Calculated properties

Compound  Space group  Case  Functional  Remark  Result
Mg2NiGa3  -  (010)-oriented film, ca. 8 Å thick, in the ordered crystal's own setting  r²SCAN  doubtful  density of states within about 0.2 eV of the Fermi level 0.374 states/eV per atom
Sc2Rh5B2Si  P4/mbm  Sb(Si), 1 in every 4 substituted  r²SCAN  -  substitution energy 1.05 eV